Computed values

compound  system  method  remark  result
monoclinic ZrO₂  magnesium-for-zirconium substitution (Mg_Zr), μ_tot(q = -1) = 1 μB, μ_tot(q = -2) = 0 μB  HISS  one charge is never the lowest (negative U); such values missed their lab check  vertical luminescence energy for conduction-band electron capture, initial defect charge -1 2.92 eV; optical ionization energy (vertical) for electron detrapping from charge -2 6.01 eV
tetragonal rutile SnO₂  calcium-for-tin substitution (Ca_Sn), μ_tot(q = +1) = 3 μB, μ_tot(q = 0) = 2 μB  r²SCAN  the spin is unsure; a lower electronic state was found; one charge would lose its carrier to a band; such energies were too low in their lab check  vertical luminescence energy for conduction-band electron capture, initial defect charge +1 1.69 eV; vertical photoionization energy for hole emission from charge state +1 0.09 eV